Computed values

an adlayer of OH on Al/Rh-terminated RhAl(110), 1.01 nm² cell | rev-vdW-DF2 (remark: the surface itself rearranges) | work function at a coverage of 9.9 per nm²: 3.22 eV | q_Bader per adsorbate (average, 9.9 nm⁻²): -0.84 e | work function at a coverage of 11.9 per nm²: 2.90 eV | q_Bader per adsorbate (average, 11.9 nm⁻²): -0.84 e | work function at a coverage of 13.8 per nm²: 3.06 eV | q_Bader per adsorbate (average, 13.8 nm⁻²): -0.82 e
initially bare TiN(100), after replacing 5.6 N per nm² by O, 0.71 nm² cell | rev-vdW-DF2//r2SCAN+rVV10 | WF: 2.89 eV | shift in work function (ΔΦ) caused by the surface modification: -0.30 eV